When lithium lanthanum silicide (Li3La3Si4) (Amm2) is calculated with r2SCAN+D3(BJ) (remark: doubtful: it includes the strain energy of another functional's geometry), the enthalpy of formation is -0.27 eV per atom.